Q: What does PBE give for the (100) facet of Fe$_{3}$Ni$_{2}$ in #12 (film thickness 5.8 Å)?
A: The surface energy is 2.12 J/m2.

Task: estimate the LDA result for the (11-20) surface of CuPt-ordered InGaP2 in R3m (7.9 Å film) (remark: doubtful: it includes the strain energy of another functional's geometry).
Answer: surface energy 0.84 J/m2

Task: estimate the MACE-MPA-0 (machine-learned potential) result for the (010) surface of GaNbO4 in Cmmm (10.0 Å film).
Answer: surface energy 0.33 J/m2

Q: What does PBEsol give for the (110) surface of L10 NiCu in P4/mmm (8.7 Å film)?
A: The surface energy is 2.27 J/m2.

Q: What does PET-OMat-S (machine-learned potential) give for the (10$\bar{1}$0) facet of ReRu in #166 (film thickness 5.5 Å)?
A: The surface energy is 2.86 J/m2.

Q: What does SevenNet-l3i5+D3(BJ) (machine-learned potential) give for the (11$\bar{2}$0) facet of CdZnTe$_{2}$ in #160 (film thickness 8.9 Å)?
A: The surface energy is 0.35 J/m2.

Task: estimate the r2SCAN result for the (100) surface of ZrTiGe2Si2 in C2 (8.7 Å film).
Answer: surface energy 1.47 J/m2

Task: estimate the PBEsol result for the (11$\bar{2}$0) facet of Si$_{5}$CGe$_{4}$ in #160 (film thickness 3.8 Å).
Answer: surface energy 0.75 J/m2